wurtzite-phase Zn0.67Mg0.33O (0001) layer between two grounded Al-terminated RuAl (001) contacts, 8 cation layers, cation-ordered alloy with the minority species in zigzag chains, CsCl-structured RuAl strained into lattice match with the film, sharp-interface monodomain model by r2SCAN+rVV10 (remark: not checked against measurements; the electrode is strained by up to 5.9%; carriers spilled into the film in r2SCAN+rVV10, so barriers and fields reflect a pinned band edge, not the interface) => polarization along the film normal for the mid-film geometry at zero electric field, with respect to the layered hexagonal structure 81.8 μC/cm²
ferroelectric Pca2_1 Hf0.5Zr0.5O2(111) film sandwiched between Ru(0001) electrodes under short-circuit conditions, 6 cation planes thick, ordered alloy, hcp Ru strained to fit the film, abrupt single-domain model, polarization counted from cubic fluorite, with Hf in place of all the outermost cations at its top interface, polarized away from the top interface by r2SCAN+rVV10 (remark: not checked against measurements) => out-of-plane zero-field polarization of the structure at the film center, relative to cubic fluorite 35.4 μC/cm², electric displacement field at the center of the film 36.3 μC/cm², out-of-plane strain at the film centre with respect to bulk constrained to the same in-plane lattice 0.0 %, mean cation–anion relative polar displacement along the plane normal in the bulk 0.17 Å
a shorted capacitor of polar (Pca21) Hf0.5Zr0.5O2 (001) between Ta-ended TaN(111) electrodes, 8 cation planes thick, ordered alloy, rock-salt TaN strained to fit the film, abrupt single-domain model, polarization counted from cubic fluorite, with 1/2 O removed for each outermost cation at its top interface, polarized toward the top interface by r2SCAN+rVV10 (remark: not checked against measurements; an electrode reconstructed) => out-of-plane zero-field polarization of the structure at the film center, relative to cubic fluorite 49.9 μC/cm², electric displacement field at the center of the film 48.8 μC/cm², out-of-plane strain at the film centre with respect to bulk constrained to the same in-plane lattice 0.1 %
wurtzite-phase AlN (0001) layer between two grounded Ti-terminated TiN (111) contacts, 8 cation planes thick, rock-salt TiN strained to fit the film, abrupt single-domain model, with 2/3 N added for each outermost cation at its top interface, polarized away from the top interface by r2SCAN+rVV10 (remark: not checked against measurements; an electrode reconstructed) => polarization along the film normal for the mid-film geometry at zero electric field, with respect to the layered hexagonal structure 133.4 μC/cm², electric displacement field at the center of the film 131.9 μC/cm², out-of-plane strain at the film centre with respect to bulk constrained to the same in-plane lattice -0.2 %
a shorted capacitor of polar (Pca21) Hf0.5Zr0.5O2 (001) on Ti-ended TiN(111) and under Ta-ended TaN(111), 8 cation planes thick, ordered alloy, rock-salt TiN and rock-salt TaN strained to fit the film, abrupt single-domain model, polarization counted from cubic fluorite, polarized away from the top interface by r2SCAN+rVV10 (remark: not checked against measurements; an electrode reconstructed; the film became distorted at an interface) => out-of-plane zero-field polarization of the structure at the film center, relative to cubic fluorite 48.7 μC/cm², electric displacement field at the center of the film 47.0 μC/cm², out-of-plane strain at the film centre with respect to bulk constrained to the same in-plane lattice 0.2 %
a shorted capacitor of wurtzite Al0.67Sc0.33N (0001) between Ti-ended TiN(111) electrodes, 8 cation planes thick, ordered alloy with zigzag chains of the rarer cation, rock-salt TiN strained to fit the film, single domain, with Mg in place of all the outermost cations at its top interface, polarized away from the top interface by r2SCAN+rVV10 (remark: not checked against measurements; the electrode is strained by up to 5.6%) => polarization along the film normal for the mid-film geometry at zero electric field, with respect to the layered hexagonal structure 107.2 μC/cm², electric displacement field at the center of the film 107.5 μC/cm², out-of-plane strain at the film centre with respect to bulk constrained to the same in-plane lattice 0.1 %
short-circuited TiN(111)/Pca2_1-Hf0.5Zr0.5O2(001)/TiN(111) heterostructure with each electrode terminated by its Ti plane, 8 cation planes thick, ordered alloy, rock-salt TiN strained to fit the film, abrupt single-domain model, polarization counted from cubic fluorite, with Nb in place of all the outermost cations and 1/2 O added for each outermost cation at its top interface, polarized away from the top interface by r2SCAN+rVV10 (remark: not checked against measurements; the film became distorted at an interface) => out-of-plane zero-field polarization of the structure at the film center, relative to cubic fluorite 42.3 μC/cm², electric displacement field at the center of the film 39.0 μC/cm², out-of-plane strain at the film centre with respect to bulk constrained to the same in-plane lattice 0.4 %, mean cation–anion relative polar displacement along the plane normal in the bulk 0.29 Å
Pt(111)/w-AlN(0001)/Pt(111) capacitor in short circuit, 8 cation planes thick, fcc Pt strained to fit the film, single domain, with 1/3 O added for each outermost cation at its top interface, polarized away from the top interface by r2SCAN+rVV10 (remark: not checked against measurements; an electrode reconstructed; an interface reacted) => polarization along the film normal for the mid-film geometry at zero electric field, with respect to the layered hexagonal structure 135.6 μC/cm², electric displacement field at the center of the film 135.9 μC/cm², out-of-plane strain at the film centre with respect to bulk constrained to the same in-plane lattice 0.0 %